Calculated properties

Fe2HfGe (Fm-3m) by SevenNet-0 (machine-learned potential) -> polycrystalline longitudinal sound velocity 4.391 km s⁻¹, isotropic aggregate VS 1.540 km s⁻¹, Debye temperature derived from elastic moduli 218.8 K
PtNiTa6 (Pm-3) by PET-OMat-S (machine-learned potential) -> polycrystalline longitudinal sound velocity 4.355 km s⁻¹, isotropic aggregate VS 2.233 km s⁻¹, Debye temperature derived from elastic moduli 289.7 K
VIr3 (Pm-3m), at 2 GPa by PET-OMAD-S (machine-learned potential) -> polycrystalline longitudinal sound velocity 5.673 km s⁻¹, isotropic aggregate VS 3.365 km s⁻¹, Debye temperature derived from elastic moduli 465.1 K
cubic perovskite NpBaO3 by DFT-PBEsol -> polycrystalline longitudinal sound velocity 4.939 km s⁻¹, isotropic aggregate VS 2.580 km s⁻¹, Debye temperature derived from elastic moduli 336.6 K
C15 Ni2Ca by MACE-MPA-0 (machine-learned potential) -> polycrystalline longitudinal sound velocity 4.897 km s⁻¹, isotropic aggregate VS 2.707 km s⁻¹, Debye temperature derived from elastic moduli 360.4 K
HgNi7 (Fm-3m) by DFT-r2SCAN (remark: doubtful) -> polycrystalline longitudinal sound velocity 5.251 km s⁻¹, isotropic aggregate VS 2.732 km s⁻¹, Debye temperature derived from elastic moduli 399.9 K
NbTa4CrGe6 (P2/m) by DFT-r2SCAN -> polycrystalline longitudinal sound velocity 4.667 km s⁻¹, isotropic aggregate VS 2.437 km s⁻¹, Debye temperature derived from elastic moduli 311.1 K
TiFePt2 (I4/mmm) by DFT-PBEsol -> polycrystalline longitudinal sound velocity 5.197 km s⁻¹, isotropic aggregate VS 2.887 km s⁻¹, Debye temperature derived from elastic moduli 397.0 K
LaB6 (Pm-3m) by SevenNet-l3i5 (machine-learned potential) -> polycrystalline longitudinal sound velocity 7.836 km s⁻¹, isotropic aggregate VS 4.237 km s⁻¹, Debye temperature derived from elastic moduli 648.1 K; vs expt.: Debye temperature = 468 K (from resistivity below 300 K, all phonon modes considered)
Ag7Cu (Fm-3m) by EAM (force field) -> polycrystalline longitudinal sound velocity 3.763 km s⁻¹, isotropic aggregate VS 1.712 km s⁻¹, Debye temperature derived from elastic moduli 225.7 K
Ag7Co (Fm-3m), lattice fixed to that of CoPd7 by DFT-HSE06 (remark: doubtful) -> polycrystalline longitudinal sound velocity 5.023 km s⁻¹, isotropic aggregate VS 2.360 km s⁻¹, Debye temperature derived from elastic moduli 322.3 K
SnIr7 (Fm-3m) by SG4 -> polycrystalline longitudinal sound velocity 5.412 km s⁻¹, isotropic aggregate VS 3.085 km s⁻¹, Debye temperature derived from elastic moduli 417.6 K
PbPt7 (Fm-3m), lattice fixed to that of Pt7Ge by GFN1-xTB (tight binding) -> polycrystalline longitudinal sound velocity 3.687 km s⁻¹, isotropic aggregate VS 0.927 km s⁻¹, Debye temperature derived from elastic moduli 124.1 K
ordered Ga0.8Al0.2As (I-4) by DFT-PBEsol -> polycrystalline longitudinal sound velocity 5.068 km s⁻¹, isotropic aggregate VS 2.896 km s⁻¹, Debye temperature derived from elastic moduli 336.9 K
CsAsCl6 (F-43m) by PET-OMat-S (machine-learned potential) -> polycrystalline longitudinal sound velocity 1.645 km s⁻¹, isotropic aggregate VS 0.768 km s⁻¹, Debye temperature derived from elastic moduli 77.32 K
ordered MnSi0.5Ge0.5 (P21) by DFT-r2SCAN -> polycrystalline longitudinal sound velocity 6.138 km s⁻¹, isotropic aggregate VS 3.635 km s⁻¹, Debye temperature derived from elastic moduli 514.4 K
HgKRbTe (F-43m) by PET-MAD-S 1.6 (machine-learned potential) -> polycrystalline longitudinal sound velocity 2.328 km s⁻¹, isotropic aggregate VS 1.315 km s⁻¹, Debye temperature derived from elastic moduli 129.7 K
L12 SnNi3 by SevenNet-l3i5 (machine-learned potential) -> polycrystalline longitudinal sound velocity 5.051 km s⁻¹, isotropic aggregate VS 2.501 km s⁻¹, Debye temperature derived from elastic moduli 356.1 K
CdHg2La (Fm-3m) by PET-MAD-S 1.6 (machine-learned potential) -> polycrystalline longitudinal sound velocity 2.849 km s⁻¹, isotropic aggregate VS 1.291 km s⁻¹, Debye temperature derived from elastic moduli 148.7 K
SnCr6P (Pm-3) by SevenNet-l3i5 (machine-learned potential) -> polycrystalline longitudinal sound velocity 6.997 km s⁻¹, isotropic aggregate VS 3.277 km s⁻¹, Debye temperature derived from elastic moduli 474.6 K
HfFe4Zr (F-43m), on the lattice of HfFe4Pd by PET-OMat-S (machine-learned potential) -> polycrystalline longitudinal sound velocity 4.426 km s⁻¹, isotropic aggregate VS 2.622 km s⁻¹, Debye temperature derived from elastic moduli 363.2 K
PdCo2Fe9 (P4/mmm) by DFT-r2SCAN -> polycrystalline longitudinal sound velocity 6.048 km s⁻¹, isotropic aggregate VS 3.298 km s⁻¹, Debye temperature derived from elastic moduli 478.8 K
TaCa6SO7 (F-43m) by CHGNet 0.3.0 (machine-learned potential) -> polycrystalline longitudinal sound velocity 5.324 km s⁻¹, isotropic aggregate VS 2.684 km s⁻¹, Debye temperature derived from elastic moduli 351.3 K
AlLiTl2H6 (Fm-3m) by SevenNet-l3i5 (machine-learned potential) -> polycrystalline longitudinal sound velocity 2.339 km s⁻¹, isotropic aggregate VS 1.013 km s⁻¹, Debye temperature derived from elastic moduli 146.8 K